First-principles data

Within HSE, Mg on B's site next to O on N's site in h-BN (space group P63/mmc) (at the measured lattice, charge +1, spin 1/2, about Cs symmetry, nucleus: B with 3 N at 1.43 to 1.47 Å, 1.43 Å from the atom with the most spin, mean of 2 alike) (remark: in a test radical the isotropic part was over 25% off the all-electron value) is found to have a boron-11 hyperfine tensor eigenvalue closest to zero of -5.64 MHz, an intermediate-magnitude principal value of A(¹¹B) of 6.60 MHz, a ¹¹B principal hyperfine component Azz (largest in magnitude) of -8.00 MHz and a part of the ¹¹B hyperfine constant a_iso due to core-electron spin polarization of -0.52 MHz.